DFT results

Compound & Functional & Differential adsorption energy of oxygen on going from 1/2 to 1 monolayer [eV] \\
\hline
oxygen on a monolayer of Pt on Pt on Pd(111) at +4% strain & BEEF-vdW (Quantum ESPRESSO, free layers: 2, k points: 12, layers: 4) & 0 \\